When the reaction O-HfCl3* + H2S → O-HfCl2(SH)* + HCl (co-reactant's ligand exchange; following O-H* + HfCl4 → O-HfCl3* + HCl; the grafted Hf is bonded to one O and one OH of the surface) on hydroxylated α-cristobalite SiO2(101) with 4.9 single silanols per nm² (1.63 nm² cell) is calculated with r²SCAN+rVV10 (remark: the saddle covers only part of the step; the saddle may be that of another motion), the Bader charge of reacting O (TS) is -1.40 e, the Bader charge of reacting Hf (TS) is 2.54 e, the Bader charge of reacting Cl (TS) is -0.63 e and the Bader charge of reacting S (TS) is -0.57 e.